IrAgCu6 in P4/mmm, neutral Cu-on-Ir antisite, 32-atom cell; r²SCAN+SOC; density of states within about 0.4 eV of the Fermi level 0.464 states/eV per atom